- orthorhombic manganese orthogermanate (Mn2GeO4) (space group Pnma, orthorhombic): r2SCAN heat of formation -1.9 eV/atom
- monoclinic Cs4GeH4N2O3 (space group P2_1/c, monoclinic): r2SCAN atomic volume 19 Å³/atom
- rhombohedral MgO3Pb (space group R3c, rhombohedral): r2SCAN atomic volume 12 Å³/atom
- monoclinic BF6Rh (space group P2_1/c, monoclinic): r2SCAN atomic volume 12 Å³/atom